[HSE06] 3C-silicon carbide in #216, substitutional gold impurity at the silicon site (AuSi), 3C polytype, charge -2, spin 1/2, about Cs symmetry, nucleus: Si with 4 C at 1.84 to 1.91 Å, 1.84 Å from the atom with the most spin, mean of 2 alike (remark: the isotropic part lacks core polarization): Fermi-contact hyperfine coupling a for silicon-29 = 18.0 MHz, axial spin-dipolar term b of the ²⁹Si A-tensor (A∥ = a_iso + 2b) = -0.28 MHz
[PBEsol on HSE06 geometries] silicon, pair made of a substitutional zinc dopant and a substitutional tellurium dopant (ZnSi–TeSi), charge +1, spin 1/2, about Cs symmetry, nucleus: Si with 4 Si at 2.35 to 2.36 Å, 3.79 Å from the atom with the most spin, mean of 2 alike (remark: probably depends on the cell's size; the isotropic part lacks core polarization): Fermi-contact hyperfine coupling a for silicon-29 = -4.34 MHz, axial spin-dipolar term b of the ²⁹Si A-tensor (A∥ = a_iso + 2b) = -2.44 MHz